Computed values

GGA-PBEsol gives Pt(Ni) in Ir7Ni [#225] (1 out of 4) a DOS within ~0.4 eV of EF of 1.189 states/eV per atom and a near-EF spin polarization of -0.07 %.
GFN1-xTB (tight binding) predicts that Al(Pt) (site 1 of 2) in TiPt4Se10 [#164] (1 out of 12) has a DOS within ~0.4 eV of EF of 0.597 states/eV per atom.